Calculated properties

We ran a collision-limit estimate on r²SCAN-D4//PBE0-D3(BJ) on the gas-phase reaction InBr3(NCMe) → InBr3 + MeCN (NCMe: acetonitrile) (remark: not checked against measurements) and found that its maximum possible log10 k∞ at 200 °C, k∞ in s⁻¹ is 8.2, its maximum possible log10 k∞ at 300 °C, k∞ in s⁻¹ is 9.7 and its maximum possible log10 k∞ at 400 °C, k∞ in s⁻¹ is 10.8.

We ran ωB97M-V/SMD//B3LYP-D4 on the first activated complex in the rupture of the Y-O bond of the Y2O3 model cluster Y(OH)F(H2O)-OY(OH)2(H2O) by the F⁻ anion in aqueous medium (3 further explicit waters, etchant at 1 mol/L, a path on which the metal first binds the new group; at this point: Y-F forms) and found that its Wiberg bond order (WBO) of the yttrium–oxygen bond to the leaving group is 0.51, its q_IAO(central Y) is 1.54 e, its leaving-oxygen IAO charge is -0.85 e and its Wiberg bond order (WBO) of the forming yttrium–fluorine bond is 0.07.